Simulation summary

Crystal  System  Method  Density of states within about 0.4 eV of the Fermi level [states/eV per atom]
hexagonal yttrium disilicide  substitutional ruthenium on the silicon site (Ru$_\text{Si}$), 1 in 16  r²SCAN+SOC  0.395